Calculated properties

Within r2SCAN meta-GGA, Ba13GeO14 (space group P21/m) is found to have a crystallographic density Dx of 5.84 g/cm3, an energy above the convex hull of competing phases of 41 meV per atom and a cohesion energy of 5.17 eV/atom. ZnSc2Mo3N6 (space group P3m1) was studied in r2SCAN+rVV10, where its crystallographic density Dx equals 6.98 g/cm3, its energy above the convex hull of competing phases equals 124 meV per atom, its cohesion energy equals 5.75 eV/atom and its density of states at the Fermi energy equals 0.54 per eV per atom. Within r2SCAN+rVV10, BeSe (space group P63/mmc) is found to have a crystallographic density Dx of 4.96 g/cm3, an energy above the convex hull of competing phases of 544 meV per atom and a cohesion energy of 3.69 eV/atom. Measurements on BeSe (F-43m) find a cohesive energy of 725 kJ/mol (heats of formation). Measurements on BeSe (sphalerite, F-43m) find a density of 4.315 g/cm³. rhombohedral Ba₆SrZr(BO₃)₆ (space group R3̄) was studied in r2SCAN meta-GGA, where its crystallographic density Dx equals 4.81 g/cm3, its energy above the convex hull of competing phases equals -7 meV per atom and its cohesion energy equals 6.48 eV/atom. monoclinic K₃AlO₃ (space group C2/m) was studied in r2SCAN meta-GGA, where its crystallographic density Dx equals 2.66 g/cm3, its energy above the convex hull of competing phases equals -20 meV per atom and its cohesion energy equals 4.27 eV/atom. tetragonal Fe₄Ni (space group I4/m) was studied in OFR2, where its crystallographic density Dx equals 8.32 g/cm3 and its density of states at the Fermi energy equals 0.73 per eV per atom. Within r2SCAN meta-GGA, α-gadolinium metaborate is found to have a crystallographic density Dx of 4.84 g/cm3, an energy above the convex hull of competing phases of 2 meV per atom and a cohesion energy of 6.91 eV/atom. CrPd (space group Cmcm) was studied in r2SCAN meta-GGA, where its crystallographic density Dx equals 8.87 g/cm3, its energy above the convex hull of competing phases equals 108 meV per atom, its cohesion energy equals 3.84 eV/atom and its density of states at the Fermi energy equals 0.83 per eV per atom. cubic Bi₂O₃ (bismuth oxide) (space group Ia3̄) was studied in r2SCAN meta-GGA, where its crystallographic density Dx equals 9.02 g/cm3, its energy above the convex hull of competing phases equals 114 meV per atom and its cohesion energy equals 3.79 eV/atom. Measurements on Bi2O3 (P21/c) find a cohesive energy of 1735.6 kJ/mol (298 K, enthalpy of atomisation at 298.15 K). Measurements on Bi2O3 (bismite, P21/c) find a density of 9 g/cm³. tetragonal Mg₂Ga₄Sn (space group I4/mmm) was studied in r2SCAN meta-GGA, where its crystallographic density Dx equals 5.27 g/cm3, its energy above the convex hull of competing phases equals 37 meV per atom, its cohesion energy equals 2.67 eV/atom and its density of states at the Fermi energy equals 0.25 per eV per atom. Within r2SCAN meta-GGA, tetragonal CaOs₂O₆ (space group P4₂/mnm) is found to have a crystallographic density Dx of 8.09 g/cm3, an energy above the convex hull of competing phases of 23 meV per atom and a cohesion energy of 5.57 eV/atom. Within r2SCAN meta-GGA, Sc4Zr2Si3B3Se3 (space group P-62m) is found to have a crystallographic density Dx of 5.03 g/cm3, a cohesion energy of 5.67 eV/atom and a density of states at the Fermi energy of 0.164 per eV per atom.